DFT results

Within r²SCAN+rVV10, Cs1 O4 Rh1 Sn1 (space group Pmmn) is found to have a formation energy of -1.61 eV/atom. RbBiV2O6 (space group P4/mmm) was studied in r²SCAN+U, where its volume equals 15.0 Å³/atom. B2 Co5 P1 (space group I4/mcm) was studied in DFT (PBE), where its formation energy equals -0.35 eV/atom. Within r2SCAN meta-GGA, NaAg3O4 (space group C2/m) is found to have a formation energy of -0.45 eV/atom. F1 Li1 Mo2 S4 (space group R-3m) was studied in r2SCAN meta-GGA, where its density equals 4.20 g/cm³, its energy above competing phases equals 28 meV/atom and its cohesive energy equals 4.69 eV/atom. Cr4 S8 Tl1 V1 (space group Cm) was studied in r2SCAN meta-GGA, where its density equals 4.57 g/cm³, its energy above competing phases equals 5 meV/atom and its cohesive energy equals 4.21 eV/atom. Within r2SCAN meta-GGA, Ca3EuN2H2 (space group R-3m) (remark: the magnetic order is undecided) is found to have a magnetic moment of 0.87 μB/atom. Within r²SCAN+rVV10, Ge1 I1 (space group P-3m1) is found to have a volume of 33.6 Å³/atom.